Within HSE, Cs₂AuCdI [P4/nmm] (at 2 gigapascals) is found to have a density of states N(E) averaged over approximately EF ± 0.2 eV of 0.244 states/eV per atom.

SiBiSe3 [R-3] was studied in PET-OMat-S+D3(BJ) (machine-learned potential), where its V/N equals 26.6 Å³/atom.

Ti₂NbZn [I4/mmm] was studied in GGA-PBEsol, where its elastic stiffness coefficient c13 equals 102.9 GPa, its elastic stiffness coefficient c33 equals 188.7 GPa, its elastic stiffness coefficient c44 equals 54.60 GPa, its direction-averaged Drude plasma frequency equals 4.121 eV, its ħω_p,ab equals 4.021 eV and its c-axis Drude plasma frequency equals 4.313 eV.

Within GGA-PBEsol, SrAlSi [I4₁md] (fixed SrGaSi cell) is found to have an intrinsic resistivity at 300 K of 69.2 micro-ohm cm.

Ba₂AuSb [Fm3̄m] was studied in GGA-PBEsol, where its V/N equals 33.4 Å³/atom.

Within DFT-LDA, Rb₂K₂HgP₂ [R3̄m] (remark: doubtful: it includes the strain energy of another functional's geometry) is found to have a formation energy of -0.38 eV per atom.

Within HSE12, Sr₂PtI [P2₁/m] is found to have a theoretical VBM–CBM gap of 0.00 eV.

BaMg₂P₂O₈ [R3̄] was studied in r²SCAN (remark: without LO-TO splitting), where its ω_max(Γ) equals 1172 cm^-1.